r2SCAN+rVV10 with HSE06 band edges gives Br replacing Te (Br_{Te}) in Al2Te5 (No. 12) (Wyckoff 4i, x = 0.41, y = 0, z = 0.12, growth conditions giving the defect its lowest formation energy) (remark: further charges may be stable) a formation energy ΔE_f with the Fermi level at the center of the bandgap of 0.59 eV.